Computed values

BiPtTeO6 (P-31c), (10-10) surface, ending in Te (out of PtTe) over half a plane of O, half a plane of O, Pt (out of PtTe) and Bi2O4; r²SCAN; tensile surface stress averaged over directions: 2.0 N/m
SrCaGe2 (Pmc21), (001) surface, ending in Ca over Ge; r²SCAN; work function: 2.10 eV
Sr4Sn3O10 (I4/mmm), (001) surface, ending in O over Sr; r²SCAN; tensile surface stress averaged over directions: 1.3 N/m
Mg5CdO6 (No. 12), Cd-site vacancy, in the growth that favours it most; r²SCAN with HSE06 band edges (remark: further charges may be stable); formation energy with Fermi level at valence band top (charge +2): 4.06 eV; formation energy with Fermi level at valence band top (charge -1): 3.76 eV; formation energy with Fermi level at valence band top (charge -2): 5.07 eV
tetragonal MgF2, interstitial Li atom, in the growth that favours it most; r²SCAN with HSE06 band edges (remark: further charges may be stable); formation energy with Fermi level at valence band top (charge +1): -6.08 eV
ZnIn2S4 (No. 186); r²SCAN+rVV10; exfoliation energy: 34.0 meV/Å²; exfoliation energy: 63 meV/atom; exfoliation energy from a better stacking: 34.8 meV/Å²; layer states at Fermi level: 0.07 per eV per atom; layer band overlap: 0.03 eV
Mg2InPN4(230) surface (No. 31), top layer MgIn (out of Mg4In2P2N4), then N, N, Mg3InP2N4 (out of Mg4In2P2N4) and N, from the bulk band edges; HSE; electron affinity: 1.76 eV
AgIn2SbTe2 (I-4m2), (001) surface, ending in half a plane of Ag over Te; r²SCAN+rVV10; tensile surface stress averaged over directions: 0.2 N/m